Benchmark for Ti3AlN (Pm-3m)

Lattice constant a
- expt.: 4.11 Å (cubic antiperovskite)
- calculated, PBEsol: 4.087 Å
- calculated, r2SCAN: 4.117 Å
- calculated, PBE: 4.128 Å